Simulation summary

We ran LDA (VWN) on orthorhombic Bi2Se3 (space group #62) and found that its calculated energy band gap is 0.77 eV. As measured, Bi2Se3 (phase not stated) has a band gap of 0.3 eV (direct).
When zincblende MgS is calculated with DFT (PBE), the Poisson's ratio (Voigt–Reuss–Hill average) is 0.347, the speed of sound (longitudinal, polycrystalline) is 6.283 km s⁻¹, the vt (polycrystal) is 3.039 km s⁻¹ and the Debye temperature from elastic constants is 357.1 K.